DFT results

| crystal | case | functional | remark | harmonic frequency ω of the band's lowest-frequency mode [1/cm] | harmonic vibrational frequency of the band's highest mode [1/cm] |
|---|---|---|---|---|---|
| α-cristobalite SiO2(101) with 4.9 single silanols per nm² | band of the bend of OH bonded to Si (mixed with the Si-O stretch of OH bonded to Si; motion of the slab's own bonds; the higher in wavenumber of 2 such; 2 modes per cell) at the reacting site before the step O-SiMe3* + AlMe3 → O-AlMe2* + SiMe4 (earlier: SiMe3(NMe2) binds at O-H and loses NMe2 as HNMe2), 1.6 nm² cell | r2SCAN+rVV10 | such values missed their lab check in r2SCAN+rVV10 | 964 | 984 |
| surface-hydroxylated α-Al2O3(0001) with bridge-bonded OH at an areal density of 15.3 nm⁻² | band of the O-H stretch of hydrogen-bonded OH bonded to two Al (2 modes per cell) at the reacting site before the step O-H* + (O)2HfCl2* → (O)3HfCl* + HCl (earlier: HfCl4 binds at O-H and loses Cl as HCl, then the grafted group loses Cl as HCl to another O-H), 1.4 nm² supercell | r2SCAN+rVV10 | such values missed their lab check in r2SCAN+rVV10 | 3600 | 3613 |